Compound & Symmetry & System & Method & Remark & Result \\
\hline
Sr3BeN2O & P4/mmm & Li substituting for Be, 1 in 4 & DFT (PBEsol) & - & substitution energy E$_{sub}$ 2.58 eV \\
Ti$_{3}$WRu$_{2}$ & - & (110)-oriented film, about 9 Å thick, with Co for the outermost Ru & vdW-DF-cx & doubtful & magnetic moment 0.00 Bohr magnetons per atom \\
Sr$_{2}$TiOsO$_{6}$ & Fm-3m & neutral point defect V$_\text{O}$, 40-atom cell, from the pure elements & hybrid DFT (HSE06) & doubtful: it includes the strain energy of another functional's geometry & energy of formation 4.25 eV \\
La$_{2}$AgZn$_{4}$Ge$_{3}$ & C222 & point defect In$_\text{Ge}$ (4-fold site), 1 in 9 & r2SCAN+SOC & - & D(E) averaged from about 0.4 eV below to about 0.4 eV above E$_{F}$ 0.278 states/eV per atom \\
CaPt3P & I4mm & - & DFT (PBEsol) & - & D(E) averaged from about 0.4 eV below to about 0.4 eV above E$_{F}$ 0.470 states/eV per atom \\
CuAgZnSiS$_{4}$ & Pc & - & hybrid DFT (HSE06) & - & mean interatomic distance between copper and its 4 nearest neighbouring atoms 2.339 Å; mean interatomic distance between silver and its 4 nearest neighbouring atoms 2.539 Å \\
Y$_{2}$PtAl(110) surface & P4/mmm & 10.0 Å film & DFT (r2SCAN) & - & E$_{surf}$ 1.20 J/m² \\
Y$_{2}$Sb(100) surface & I4/mmm & 6.6 Å film & DFT (PBEsol) & - & workfunction 3.15 eV \\
Cs$_{2}$PtBi$_{2}$ & Cmcm & - & evGW0@PBEsol & - & calculated band-gap energy 0.83 eV \\
HfTi$_{4}$N & P-1 & neutral point defect Hf$_\text{Ti}$ (14-fold site), 36-atom cell, from the pure elements & DFT (r2SCAN) & - & energy of formation 0.28 eV \\
Si2GeSn & I212121 & neutral Ge-on-Si antisite (next to 2 Ge and 2 Si), 32-atom cell & hybrid DFT (HSE06) & - & calculated width of the largest electronic gap close to E$_{F}$ 0.773 eV; calculated HOMO-LUMO gap 0.773 eV \\
TaMoN(11-20) surface & R3m & 7.4 Å film & DFT (r2SCAN) & - & mean nearest-neighbour (NN) spacing 2.067 Å; slab thickness d between the centres of the outermost atoms 5.990 Å; minimum nearest-neighbour distance 1.967 Å \\
InAl2C & P63/mmc & - & DFT (r2SCAN) & - & D(E) averaged from about 0.4 eV below to about 0.4 eV above E$_{F}$ 0.155 states/eV per atom \\
V$_{3}$Mo$_{5}$ & P4/mmm & point defect Ti$_\text{V}$ (site 2 of 2), 8.33% Ti & mBEEF & - & D(E) averaged from about 0.4 eV below to about 0.4 eV above E$_{F}$ 0.652 states/eV per atom \\
Cs$_{2}$CaCl$_{2}$I$_{2}$ & I4/mmm & - & DFT (PBEsol) & - & electron effective mass m* 0.46 m₀ \\
Rh$_{3}$Ga$_{5}$ & P-1 & point defect Ge$_\text{Ga}$ (site 3 of 5), 1 in 20 & r2SCAN+SOC & - & D(E) averaged from about 0.4 eV below to about 0.4 eV above E$_{F}$ 0.290 states/eV per atom \\
La$_{2}$PtCuGe$_{4}$(010) surface & Amm2 & 6.5 Å film & DFT (r2SCAN) & - & D(E) averaged from about 0.2 eV below to about 0.2 eV above E$_{F}$ 0.589 states/eV per atom \\
Sc$_{4}$AgAl$_{3}$ & Pmmm & neutral point defect Al$_\text{Sc}$ (next to 8 Al), 32-atom cell & rev-vdW-DF2 & - & D(E) averaged from about 0.4 eV below to about 0.4 eV above E$_{F}$ 0.701 states/eV per atom \\
Ba$_{2}$CaRuO$_{6}$ & Fm-3m & - & PBEsol+DMFT & not the ground state & largest local d moment surviving at long times in the paramagnet 1.386 μB; maximum short-time (τ = 0) d-shell moment 2.077 μB \\
Ba$_{5}$Ta$_{4}$O$_{15}$ & P-3m1 & point defect Ir$_\text{Ta}$ (3-fold site), 1 in 4 & r2SCAN+rVV10 & doubtful: it includes the strain energy of another functional's geometry & substitution energy E$_{sub}$ 8.98 eV \\
Cd$_{2}$HgZn$_{2}$S$_{5}$ & Cm & neutral point defect V$_\text{Cd}$ (site 2 of 2), 30-atom cell, from the pure elements & DFT (r2SCAN) & - & energy of formation 4.26 eV \\
La$_{2}$Rh & R-3m & - & DFT (r2SCAN) & - & V/N 32.1 Å³/atom \\
MgMoF6 & C2/m & sheet, 2 layers & HLE16 & - & ionization energy 9.27 eV \\
La5Au & P4/mmm & - & SevenNet-0 (machine-learned potential) & - & bulk modulus B$_{0}$ 33 GPa \\
Mg$_{4}$Cu$_{2}$Zn(0001) surface & R-3m & 14.1 Å film & hybrid DFT (HSE06) & doubtful: it includes the strain energy of another functional's geometry & E$_{surf}$ 0.85 J/m² \\
Ag$_{3}$In & C2/m & point defect Cd$_\text{In}$, 1 in 8 & PET-OMat-S (machine-learned potential) & - & substitution energy E$_{sub}$ -0.07 eV \\
TaVWSi$_{6}$(010) surface & Fmm2 & 15.8 Å film & r2SCAN+D3(BJ)-ATM & doubtful: it includes the strain energy of another functional's geometry & E$_{surf}$ 2.45 J/m² \\
Mg$_{2}$Ru$_{2}$Sn(100) surface & P4/mbm & 9.9 Å film & DFT (r2SCAN) & - & E$_{surf}$ 1.56 J/m² \\
ScNi$_{2}$Au & P4/mmm & neutral point defect V$_\text{Sc}$, 32-atom cell, from the pure elements & hybrid DFT (HSE06) & doubtful: it includes the strain energy of another functional's geometry & energy of formation 3.52 eV \\
Zr$_{2}$CoGe(001) surface & P2$_{1}$/m & 13.7 Å film & DFT (r2SCAN) & - & workfunction 2.85 eV \\
Mg$_{2}$AgGaS$_{4}$(100) surface & I-42m & 11.4 Å film & DFT (r2SCAN) & - & CBM depth below vacuum 4.59 eV \\
hexagonal TaSi$_{2}$ & - & point defect La$_\text{Ta}$, 1 in 18 & DFT (PBEsol) & - & substitution energy E$_{sub}$ 3.67 eV \\